According to LAK on r2SCAN geometries, an O atom (bonded to 1 In and 2 Ga; 3.05 Å from the defect) at an O vacancy holding one H (charge -1; as H on metal; the missing O was bonded to 1 In and 2 Ga; nearest metals Ga at 1.7 Å, Ga at 1.8 Å, In at 2.5 Å, Ga at 3.4 Å and Zn at 3.4 Å) in a-InGaZnO₄ obtained at a quenching rate of 270 K ps⁻¹ (remark: such values missed their lab check; a learned potential made the glass; metals trap two of the electrons, and in HSE06 such forms are almost never as stable as charge +1; includes a lasting rearrangement of the glass) has a ¹⁷O quadrupole coupling C_Q (eQV_zz/h) of 4.91 MHz.